- InAl5N5P in P3m1, neutral P-on-Al antisite (site 5 of 5), 48-atom cell, from the pure elements: MACE-MPA-0 (machine-learned potential) energy of formation 4.15 eV
- BaRh2F12 in P-1, No. 2, atomically thin sheet, 2-layer slab: rVV10 cleavage energy 0.30 J/m²